| Compound | Symmetry | Case | Theory | Result | expt. |
|---|---|---|---|---|---|
| ZnO (zinc(II) oxide) | No. 216 | Co at the Zn position, 1 in 16 | SCAN+rVV10 | calculated widest gap near the Fermi level 0.583 eV; calculated gap between filled and empty levels 0.137 eV | undoped ZnO (zinc blende, F-43m): band gap = 3.27 eV |
| SnPt2Se6 | - | In at the Sn position in a sheet, 1 in 4 | HSE12s | calculated widest gap near the Fermi level 1.891 eV; net spin moment of the cell 1 μB; largest spin moment on one atom 0.045 μB | - |
| Ga2Si2O7 | P21/c | Pb substituting for Ga, 1 in 8 | HSE06 | calculated widest gap near the Fermi level 2.415 eV; calculated gap between filled and empty levels 1.225 eV; net spin moment of the cell 1 μB; largest spin moment on one atom 0.196 μB | - |
| Y4Al4O11 | No. 6 | - | LDA | calculated widest gap near the Fermi level 2.330 eV; calculated gap between filled and empty levels 1.885 eV | - |